Calculated properties

With r²SCAN, we obtain for MnCo₃Ge₂ in P3̄m1 a density of 8.89 g cm⁻³, an E_compound − E_competing phases of 52 meV per atom, a cohesive energy per atom of 4.36 eV/atom and a total DOS at the Fermi energy of 0.30 per eV per atom.

With r²SCAN, we obtain for 8H-zinc(II) sulfide a density of 4.13 g cm⁻³, an E_compound − E_competing phases of -599 meV per atom and a cohesive energy per atom of 3.19 eV/atom. In experiments on ZnS (phase not stated), the cohesive energy is 602 kJ/mol, or 3.12 eV per atom (heats of formation). In experiments on ZnS (wurtzite, P63mc), the density is 4.03 g/cm³.

Calculations on ScSe₅ in Cmcm with r²SCAN yield a density of 4.52 g cm⁻³, an E_compound − E_competing phases of 130 meV per atom, a cohesive energy per atom of 3.47 eV/atom and a total DOS at the Fermi energy of 0.23 per eV per atom.

Calculations on BaMg₂O₃ in P3̄m1 with r²SCAN yield a density of 5.11 g cm⁻³, an E_compound − E_competing phases of 339 meV per atom and a cohesive energy per atom of 4.90 eV/atom.

Calculations on YZr5N6 in P-3m1 with r²SCAN yield a density of 7.02 g cm⁻³, an E_compound − E_competing phases of 15 meV per atom, a cohesive energy per atom of 7.05 eV/atom and a total DOS at the Fermi energy of 0.28 per eV per atom.

Calculations on MgCdO₂ in R3̄m with r²SCAN yield a density of 6.27 g cm⁻³, an E_compound − E_competing phases of 59 meV per atom and a cohesive energy per atom of 4.17 eV/atom.

Calculations on TiBe in Pm3̄m with r²SCAN yield a density of 3.76 g cm⁻³, an E_compound − E_competing phases of 27 meV per atom, a cohesive energy per atom of 4.40 eV/atom and a total DOS at the Fermi energy of 0.24 per eV per atom.

Calculations on Zn₂SnS₄ in I4̄ with r²SCAN yield a density of 4.00 g cm⁻³, an E_compound − E_competing phases of 45 meV per atom and a cohesive energy per atom of 3.30 eV/atom.

Calculations on TaV₂C in C222₁ with r²SCAN yield a density of 9.55 g cm⁻³, an E_compound − E_competing phases of 82 meV per atom, a cohesive energy per atom of 6.61 eV/atom and a total DOS at the Fermi energy of 0.55 per eV per atom.

With r²SCAN, we obtain for FeSi-type cobalt monogermanide a density of 9.05 g cm⁻³, an E_compound − E_competing phases of 84 meV per atom, a cohesive energy per atom of 4.32 eV/atom and a total DOS at the Fermi energy of 0.25 per eV per atom. When CoGe (Ni3Sn4 type, C2/m) is measured, the density is 8.24 g/cm³ (pycnometric).

Calculations on CaBiO₂I in I4mm with r²SCAN+rVV10 yield a density of 6.44 g cm⁻³, an E_compound − E_competing phases of 11 meV per atom and a cohesive energy per atom of 4.42 eV/atom.

Calculations on CaSc2O4 in Pnma with r²SCAN yield a density of 3.92 g cm⁻³, an E_compound − E_competing phases of -17 meV per atom and a cohesive energy per atom of 6.76 eV/atom. Measurements on it find a density of 3.89 g/cm³.

Calculations on Li₃Au₃Sn₂ in P4̄m2 with r²SCAN yield a density of 9.95 g cm⁻³, an E_compound − E_competing phases of 24 meV per atom, a cohesive energy per atom of 3.12 eV/atom and a total DOS at the Fermi energy of 0.26 per eV per atom.

With r²SCAN, we obtain for ZrNb₃C₄ in Pm3̄m a density of 7.45 g cm⁻³, an E_compound − E_competing phases of 27 meV per atom, a cohesive energy per atom of 7.65 eV/atom and a total DOS at the Fermi energy of 0.33 per eV per atom.

Calculations on Rh₃Pt in I4/mmm with r²SCAN yield a density of 14.83 g cm⁻³, an E_compound − E_competing phases of -1 meV per atom, a cohesive energy per atom of 5.52 eV/atom and a total DOS at the Fermi energy of 1.42 per eV per atom.

With r²SCAN, we obtain for YCu₂Si₂ in I4/mmm a density of 5.80 g cm⁻³, an E_compound − E_competing phases of -100 meV per atom, a cohesive energy per atom of 4.88 eV/atom and a total DOS at the Fermi energy of 0.23 per eV per atom.

Calculations on Chevrel-phase Mo₃Te₄ with r²SCAN yield a density of 7.17 g cm⁻³, an E_compound − E_competing phases of -42 meV per atom, a cohesive energy per atom of 4.01 eV/atom and a total DOS at the Fermi energy of 0.31 per eV per atom.

Calculations on Ba2Ir3O9 in I23 with r²SCAN yield a density of 7.83 g cm⁻³, an E_compound − E_competing phases of -6 meV per atom, a cohesive energy per atom of 5.22 eV/atom and a total DOS at the Fermi energy of 0.43 per eV per atom.

Calculations on AlSiP in P3m1 (without spin polarization) with r²SCAN yield a density of 2.33 g cm⁻³ and a cohesive energy per atom of 4.35 eV/atom.

With r²SCAN, we obtain for YZr₄N₄ in I4/m a density of 6.71 g cm⁻³, an E_compound − E_competing phases of 37 meV per atom, a cohesive energy per atom of 6.85 eV/atom and a total DOS at the Fermi energy of 0.33 per eV per atom.

Calculations on Y₂Sn in Pnma with r²SCAN yield a density of 5.79 g cm⁻³, an E_compound − E_competing phases of 71 meV per atom, a cohesive energy per atom of 4.53 eV/atom and a total DOS at the Fermi energy of 0.48 per eV per atom.

Calculations on CuAu-I ordered InGaAs₂ in P4̄m2 with r²SCAN+rVV10 yield a density of 5.50 g cm⁻³, an E_compound − E_competing phases of 23 meV per atom and a cohesive energy per atom of 3.33 eV/atom.

Calculations on BaMg₅Sb₄ in P3̄m1 with r²SCAN yield a density of 4.23 g cm⁻³, an E_compound − E_competing phases of 19 meV per atom and a cohesive energy per atom of 2.80 eV/atom.

With r²SCAN, we obtain for La₃BiO₆ in R3̄ a density of 6.61 g cm⁻³, an E_compound − E_competing phases of 56 meV per atom and a cohesive energy per atom of 6.17 eV/atom.